[r2SCAN+rVV10] Mo(110) (clean surface), reaction [C5H7O2]* + MoOF4 → F* + [C5H7O2]MoOF3* at a full inhibitor layer of acetylacetone (enol) (bound by Hacac → C5H7O2* + ½ H2; 3.3 per nm²), supercell area of 1.54 nm² (remark: not checked against measurements): ΔE_rxn (separated reactants → adsorbed products) = -0.87 eV